{"compound": "hydroxylated m-HfO2(-111) with terminal and bridging OH coverages of 2.3 and 2.3 nm⁻²", "system": "W atom (in C12H30N4W; bonded to 4 N, and to 2 O of the surface) of reacted W(NtBu)2(NMe2)2 (turned into C12H31N4OW (with OH from the slab, on Hf and O)), surface concentration Γ = 0.57 nm⁻²", "method": "r2SCAN+rVV10", "remark": "other products may be lower", "shortest W–N bond length [angstrom]": 1.75, "max. W-N bond distance [angstrom]": 2.17, "closest W–O contact distance to the surface [angstrom]": 2.09, "max. W-O bond length (adsorbate-substrate) [angstrom]": 2.23, "height along the surface normal, measured from the adsorbate-free slab's topmost heavy atom [angstrom]": 1.0}